Simulation summary

Compound, Case, Functional, Remark, ¹⁷O quadrupolar coupling constant C_Q [MHz]
amorphous InGaZnO₄ quenched at 3 K/ps, "O atom (bonded to 2 In and 2 Zn at 2.04 to 2.19 Å), no defects, quench #7", r2SCAN with semicore states, such values missed their lab check; a learned potential made the glass, 1.27